HSE12 predicts that ordered AlAs0.5Sb0.5(11-20) in P3m1, no. 156 (8.3 Å film) has an E_vac − E_VBM of 5.66 eV. PET-OMat-S (machine-learned potential) gives the (010) surface of Co3Si in Cmcm (7.3 Å film) a surface energy per unit area of 2.43 J m⁻². r²SCAN predicts that Al4AuPdY2 in Amm2, no. 38 has an E_f of -0.81 eV per atom. LDA gives a vanadium-on-molybdenum substitution (next to 6 Ge and 4 Si) in Mo2WGe3Si3 in Cm, no. 8 (1 in 6) (remark: doubtful: it includes the strain energy of another functional's geometry) a substitutional energy of 0.10 eV. HISS gives RuNiLaGe2(1 0 0) in I-4m2, no. 119 (8.1 Å film) (remark: doubtful: it includes the strain energy of another functional's geometry) a surface energy per unit area of 1.55 J m⁻². r²SCAN+D3(BJ)-ATM gives the (110) surface of MgY2Sc in P4mm (9.9 Å film) a surface energy per unit area of 1.13 J m⁻². r²SCAN gives a vanadium-on-tin substitution in a sheet of PtSnHfSe6 (1 in 4) a total magnetic moment per cell of 1 μ_B and a highest spin magnetic moment among all atomic sites of 1.265 μ_B. MACE-MPA-0 (machine-learned potential) gives ZnAg2Cu4Ni in P4/mmm, no. 123 a single-crystal elastic constant C44 of 69.42 GPa, a frequency of the highest optical mode at Γ in the computed cell of 208.5 cm^-1, a mixing enthalpy with respect to P4/mmm NiCu6Zn and P4/mmm NiAg6Zn of 60.81 meV atom⁻¹, a ν (Hill average) of 0.343, a polycrystalline longitudinal elastic wave velocity vl of 4.310 km s⁻¹ and a transverse sound velocity vt of the polycrystalline aggregate of 2.107 km s⁻¹. LDA predicts that Hf2N2O(0 1 0) in P21/m, no. 11 (6.8 Å film) (remark: doubtful: it includes the strain energy of another functional's geometry) has a surface energy per unit area of 1.89 J m⁻². PBEsol gives TaZr3Mg5 in Imm2, no. 44 an E_f of 0.07 eV per atom. HSE06+D3(BJ) gives ordered Hf0.75Ti0.25S0.75Se1.25 in Pm, no. 6 (remark: doubtful) an effective mass of electrons of 0.57 m₀. r²SCAN gives the (11-20) surface of Co3Zn in R-3m (5.0 Å film) a calculated band gap of 0.00 eV. PBEsol predicts that CdSb2 in P-3m1, no. 164 (remark: without LO-TO splitting) has a maximum zone-center phonon frequency (no LO-TO splitting) of 138 cm^-1. r²SCAN-L predicts that a neutral Pd vacancy (14-fold site) in YPd8Cu4 in C2/m (26-atom cell) has an electronic DOS in a window of about ±0.4 eV centered on the Fermi energy of 0.773 states/eV per atom. optPBE-vdW gives Pb3Te2Br2 in P-1, no. 2 (remark: doubtful) a directionally averaged hole effective mass (harmonic mean) of 0.430 m₀. LDA gives Ga5Co2La in Immm, no. 71 an electronic DOS in a window of about ±0.2 eV centered on the Fermi energy of 0.534 states/eV per atom. r²SCAN predicts that CdAl2Ir21 in Immm, no. 71 has a calculated band gap of 0.00 eV. PBEsol gives a neutral Ca vacancy in Ca6TiO8 in Fm-3m (30-atom cell) (remark: doubtful: the moment doesn't fit the electron count, so bands are partly filled on this k-mesh) a total magnetic moment per cell of 1.899 μ_B and a highest spin magnetic moment among all atomic sites of 0.252 μ_B. r²SCAN gives a rhenium-on-gallium substitution in α-GaCuO2 (14.3% Re) a unit cell dimension a of 3.007 Å, a lattice constant c of 17.13 Å, an avg. dopant–NN distance (6 neighbors) of 2.066 Å and a ΔV_atom/V_atom of 2.696 %. PBEsol predicts that SnNiRhHf(1 1 0) in F-43m, no. 216 (6.7 Å film) has an E_vac − EF of 4.13 eV. LDA gives Nb3TiC3 in R3m, no. 160 an electronic DOS in a window of about ±0.4 eV centered on the Fermi energy of 0.482 states/eV per atom. PBEsol gives an oxygen-on-sulfur substitution in GaAg2CaS4 in I-42m, no. 121 (1 in 16) a substitutional energy of -1.06 eV. HSE06 gives a sulfur-on-oxygen substitution in NaO in P63/mmc, no. 194 (1 in 16) a calculated largest spacing between adjacent energy levels near the Fermi level of 3.416 eV and a calculated energy gap between occupied and unoccupied states of 3.416 eV. HSE06 gives Au2ThK2Te4 in C2/m, no. 12 a volume per atom of 35.1 Å³/atom. HSE06 predicts that an antimony-on-arsenic substitution in Sc4AsTe3 in Cmmm, no. 65 (1 in 4) has an electronic DOS in a window of about ±0.4 eV centered on the Fermi energy of 0.442 states/eV per atom. HSE06 predicts that Ga5Au2(0 0 1) in C2/c, no. 15 (7.4 Å film) (remark: doubtful: it includes the strain energy of another functional's geometry) has a surface energy per unit area of 0.52 J m⁻². PBEsol predicts that a ruthenium-on-iron substitution (next to 4 Cr and 4 Fe) in Fe2CrV in F-43m, no. 216 (25% Ru) has an electronic DOS in a window of about ±0.4 eV centered on the Fermi energy of 1.050 states/eV per atom, a spin polarization ratio near the Fermi energy of 12.98 %, a total magnetic moment per cell of 5.466 μ_B and a highest spin magnetic moment among all atomic sites of 2.106 μ_B. PBEsol gives Al12V in Im-3, no. 204 an electronic DOS in a window of about ±0.4 eV centered on the Fermi energy of 0.542 states/eV per atom. HSE06 predicts that a sodium-on-strontium substitution (site 1 of 2) in GaCuSr2 in R3m, no. 160 (1 in 14) has a substitutional energy of 0.71 eV. r²SCAN predicts that Sn2Ni3Sb2 in Cm, no. 8 has a unit cell dimension a of 12.20 Å, a unit-cell edge length b of 4.042 Å, a lattice constant c of 5.275 Å, a crystal density of 8.612 g/cm3, an average distance from each atom to its closest neighbor of 2.578 Å and an angle between the a and c axes of the conventional cell of 103.1 degrees. PET-OMat-S (machine-learned potential) predicts that Co2NiSe4(0 1 0) in C2/m, no. 12 (5.3 Å film) has a surface energy per unit area of 0.48 J m⁻². HSE06 gives neutral sodium in an interstitial position in spinel In2CdO4 (28-atom cell) a calculated largest spacing between adjacent energy levels near the Fermi level of 2.097 eV and a calculated energy gap between occupied and unoccupied states of 0.000 eV.